| Compound | Functional | Nearest surface Ir distance from adsorbate B [Å] | Nearest surface Ir distance from adsorbate N [Å] | B–N bond length in the adsorbate [Å] |
|---|---|---|---|---|
| BN adsorbed on Ir(111) | rev-vdW-DF2 | 2.06 | 2.12 | 1.43 |